thermal CoSi₂ ALD (Co(iPr-dad)2 → SiH₃N(CH₃)₂) on the (110) face of CoSi₂ terminated by both Co and Si, doses: 10 Pa for 2 s then 100 Pa for 10 s, with 5 s purges, iPr-dad: 1,4-diisopropyl-1,4-diazabutadiene
functional: a mean-field microkinetic model on optB88-vdW//rev-vdW-DF2 (worse than guessing on published processes)
remark: this model missed its lab check; the model has no sink for the precursor's carbon, so any that stays limits growth; no growth of CoSi2, with solid C favoured; that may be false, as this functional puts deposition too far uphill
net Co growth per cycle (100 °C): 0.00 atoms/nm²
net Si growth per cycle (100 °C): 0.00 atoms/nm²
net Co growth per cycle (400 °C): 0.00 atoms/nm²
net Si growth per cycle (400 °C): 0.00 atoms/nm²